DFT results

Formula & Case & Method & Remark & Energy of mixing from MgSn5O6 and MgGe5O6 as such sheets [meV/atom] \\
\hline
MgSn$_2$Ge$_3$O$_6$ & two-dimensional (2D) nanosheet & MACE-MPA-0 (machine-learned potential) & doubtful: the cell and its end members may not have kept one structure & 6.491 \\